Within rev-vdW-DF2, a 2-atom Cu cluster on Si(100)-(2×1), with one F on each dimer atom (lowest form found, including any reaction with the surface) (remark: the same calculation in r2SCAN+rVV10 missed its lab check; an atom lies within the surface; it reacts with the surface, and a lower structure may well be missing) is found to have an energy per metal atom referenced to the bulk phase of the metal of 1.33 eV and a per-atom atomisation energy of the adsorbed cluster into gas-phase atoms, leaving the clean slab of 2.27 eV. a 5-atom Ir cluster on α-cristobalite SiO2(101) with 4.9 F per nm² (lowest form found, unreacted with the surface) was studied in r2SCAN+rVV10 (remark: this method missed its lab check), where its energy per metal atom referenced to the bulk phase of the metal equals 3.67 eV and its per-atom atomisation energy of the adsorbed cluster into gas-phase atoms, leaving the clean slab equals 3.91 eV.